We ran SG4 on Ni3Si4 in C2/m (+1.2% biaxial strain in the (010) plane) (remark: doubtful: the k-mesh, or the interpolation on it, may be too coarse) and found that its near-Fermi-level density of states (DOS, window half-width ≈ 0.2 eV) is 0.328 states/eV per atom.
When WTa2Se6 in P-6m2, hexagonal is calculated with r2SCAN+rVV10, the near-Fermi-level density of states (DOS, window half-width ≈ 0.2 eV) is 0.537 states/eV per atom.
We ran LDA (VWN) on CoNi2 in Cmcm, orthorhombic and found that its near-Fermi-level density of states (DOS, window half-width ≈ 0.2 eV) is 1.204 states/eV per atom, its spin polarization near the Fermi level is -74.19 % and its highest spin moment of any atom is 1.669 μ_B.
When WCo4Rh4 in Cm, monoclinic (+1% biaxial strain in the (100) plane) is calculated with r2SCAN, the near-Fermi-level density of states (DOS, window half-width ≈ 0.2 eV) is 1.009 states/eV per atom, the spin polarization near the Fermi level is -44.22 % and the highest spin moment of any atom is 1.953 μ_B.
We ran HSEsol on W5Mo3 in P4/mmm, tetragonal (remark: doubtful) and found that its near-Fermi-level density of states (DOS, window half-width ≈ 0.2 eV) is 0.377 states/eV per atom.
We ran r2SCAN on BaPdSn2 in Cmcm, orthorhombic and found that its near-Fermi-level density of states (DOS, window half-width ≈ 0.2 eV) is 0.504 states/eV per atom.
We ran LDA on Al4N2AsSb in P3m1, trigonal (at 10 GPa) and found that its near-Fermi-level density of states (DOS, window half-width ≈ 0.2 eV) is 0.255 states/eV per atom.
When Sc4FeAl3 in P4/mmm, tetragonal (+2.4% biaxial strain in the (001) plane, other dimensions held) is calculated with LDA, the near-Fermi-level density of states (DOS, window half-width ≈ 0.2 eV) is 0.459 states/eV per atom.
We ran PBEsol on Li2Ga3AlIn2 in Immm, orthorhombic and found that its near-Fermi-level density of states (DOS, window half-width ≈ 0.2 eV) is 0.359 states/eV per atom.
We ran r2SCAN on Zr2AgNi3In2 in P-4m2, tetragonal and found that its near-Fermi-level density of states (DOS, window half-width ≈ 0.2 eV) is 0.632 states/eV per atom.
We ran PBEsol on ZrTiN2 in C2/m, monoclinic and found that its near-Fermi-level density of states (DOS, window half-width ≈ 0.2 eV) is 0.396 states/eV per atom.
When HfZrTaSe6 in R3, rhombohedral is calculated with HSE12s, the near-Fermi-level density of states (DOS, window half-width ≈ 0.2 eV) is 0.341 states/eV per atom.
We ran vdW-DF3-opt1 on CoAl2 in Fm-3m, cubic and found that its near-Fermi-level density of states (DOS, window half-width ≈ 0.2 eV) is 0.622 states/eV per atom, its Fermi-surface average of vF is 5.729 10⁵ m/s, its Voigt–Reuss–Hill shear modulus is 52.45 GPa, its polycrystalline Young's modulus (Hill) is 137.8 GPa, its C11 is 200.8 GPa and its C12 is 84.98 GPa.
When Sr2CdPd4Sb3 in P-4m2, tetragonal is calculated with revTPSS (remark: doubtful), the near-Fermi-level density of states (DOS, window half-width ≈ 0.2 eV) is 0.418 states/eV per atom.
When La2MnIr3P4 in P-4m2, tetragonal is calculated with SCAN+rVV10, the near-Fermi-level density of states (DOS, window half-width ≈ 0.2 eV) is 0.410 states/eV per atom.
We ran PBEsol+U on NdAuIn3 in I4mm and found that its near-Fermi-level density of states (DOS, window half-width ≈ 0.2 eV) is 0.476 states/eV per atom, its spin polarization near the Fermi level is 49.64 % and its highest spin moment of any atom is 1.041 μ_B.
When Ga2B2N3Sb in R3m is calculated with r2SCAN, the near-Fermi-level density of states (DOS, window half-width ≈ 0.2 eV) is 0.115 states/eV per atom.
We ran HSE06 on CdZn2BiSb in P-3m1, trigonal (-1% biaxial strain in the (0001) plane) and found that its near-Fermi-level density of states (DOS, window half-width ≈ 0.2 eV) is 0.236 states/eV per atom.
When Sc2Rh4ZnIn in R-3m, rhombohedral is calculated with PBEsol, the near-Fermi-level density of states (DOS, window half-width ≈ 0.2 eV) is 0.341 states/eV per atom, the Voigt–Reuss–Hill shear modulus is 73.43 GPa, the polycrystalline Young's modulus (Hill) is 192.6 GPa, the C11 is 276.8 GPa, the C12 is 122.9 GPa and the C13 is 112.5 GPa.
We ran r2SCAN on NdPd2Pb2 in I4/mmm, tetragonal (remark: not the ground state; doubtful) and found that its near-Fermi-level density of states (DOS, window half-width ≈ 0.2 eV) is 1.048 states/eV per atom and its spin polarization near the Fermi level is 43.45 %.
We ran rev-vdW-DF2 on Ni3Te4 in R-3m, rhombohedral (on the lattice of Ni3Se4) and found that its near-Fermi-level density of states (DOS, window half-width ≈ 0.2 eV) is 0.466 states/eV per atom.
We ran LDA on Ta2GaC MAX phase in P6_3/mmc, hexagonal (+2.25% uniaxial strain along [1-100]) and found that its near-Fermi-level density of states (DOS, window half-width ≈ 0.2 eV) is 0.407 states/eV per atom.
When MoPtPdSi3 in P4mm, tetragonal (at 20 GPa) is calculated with rSCAN, the near-Fermi-level density of states (DOS, window half-width ≈ 0.2 eV) is 0.609 states/eV per atom.
We ran PBEsol on HfSn2 in P6_422, hexagonal and found that its near-Fermi-level density of states (DOS, window half-width ≈ 0.2 eV) is 0.397 states/eV per atom.